Calculated properties

| Formula | Symmetry | Method | Result |
|---|---|---|---|
| Ga6Al2NP7 | Pm | DD-r2SCANH | calculated maximum bandgap in the neighbourhood of the Fermi energy 1.690 eV; calculated ε(lowest unoccupied) − ε(highest occupied) 1.690 eV |
| Al1 Ga3 S4 Se2 | Cm, #8 | HSE06 | calculated electronic band gap 3.6 eV |